Simulation summary

r2SCAN meta-GGA predicts that Hf3TiCr2Si4 (Amm2) (remark: doubtful: the cell and its end members may not have kept one structure) has an energy of mixing from Hf2CrSi2 and Ti2CrSi2 in the P4/mbm structure of 8.470 meV/atom.